## TiSi (Cmmm), hafnium substituting for titanium (Hf_{Ti}), 12.5% Hf
r2SCAN meta-GGA results
DOS within ~0.4 eV of E_F: 0.541 states/eV per atom

## CdHgZnS3 (P3m1)
GGA-PBE results
C13: 38.28 GPa
C33: 102.3 GPa
C44: 17.40 GPa

## CoFe, (110) film, about 12 Å thick, with Pt for the outermost Fe
GGA-PBE results
magnetic moment per atom: 1.79 μ_B/atom

## ordered CrCl1.5Br1.5, sheet
HSE06 hybrid DFT results
magnetic moment per atom: 0.75 μ_B/atom

## TaMoS4 (P-6m2), neutral tantalum vacancy (V_{Ta}), 24-atom cell, from the pure elements
DFT-LDA results
remark: doubtful: it includes the strain energy of another functional's geometry
E_f: 5.66 eV

## Al2TaNbN4O2 (P1)
PBE0 results
calculated largest eigenvalue gap in the neighborhood of the Fermi level: 4.873 eV
calculated occupied-unoccupied gap: 4.873 eV

## Os2P2NCl (010) surface (Pc), 5.6 Å film
PET-OMAD-S (machine-learned potential) results
γ_surf: 0.45 J/m2

## Ga3Te2Se, sheet
PET-MAD-S 1.6 (machine-learned potential) results
enthalpy of formation: -0.51 eV/atom

## Bi2Te3, antimony substituting for tellurium (Sb_{Te}) (6-fold site) in a sheet, 1 in 21
WC results
calculated largest eigenvalue gap in the neighborhood of the Fermi level: 0.743 eV
calculated occupied-unoccupied gap: 0.000 eV

## ordered W0.75Mo0.25Se2 (Pmm2), neutral tungsten vacancy (V_{W}) (site 2 of 3), 24-atom cell, from the pure elements
PET-OMat-S (machine-learned potential) results
remark: doubtful: it includes the strain energy of another functional's geometry
E_f: 4.12 eV

## B20 RuGe (001) surface (P2_13), 4.8 Å film
DFT-LDA results
work function φ: 4.90 eV

## Pd3P2S8 (P-3m1), tin substituting for phosphorus (Sn_{P}), 1 in 4
PBE+D3(BJ) results
substitution energy E_sub: 1.12 eV

## LuInO3 (R-3)
GGA-PBEsol results
enthalpy of formation: -2.61 eV/atom

## Al2InGaO6 (R3)
MACE-MPA-0+D3(BJ) (machine-learned potential) results
G_Hill: 104.2 GPa
Hill-averaged Young's modulus: 266.7 GPa
C11: 382.9 GPa
C12: 162.8 GPa
C13: 110.8 GPa
C33: 302.8 GPa

## MoPtNi (Imm2), (100) surface, 4.0 Å film
PET-OMat-S (machine-learned potential) results
γ_surf: 2.33 J/m2

## CuAu-ordered In0.5Ga0.5Sb, neutral gallium on the indium site (Ga_{In}), 32-atom cell, from the pure elements
GGA-PBE results
remark: doubtful: it includes the strain energy of another functional's geometry
E_f: -0.41 eV